According to r2SCAN, Ba3SiAlSn2 (Imm2, #44) has a volume of 34.6 Å³/atom.
At the r2SCAN level, Bi2Sr2S7 (Imma, #74) (under 2 GPa pressure) (remark: doubtful: the cell's symmetry or starting geometry may have kept it from a lower structure) shows a volume of 25.8 Å³/atom.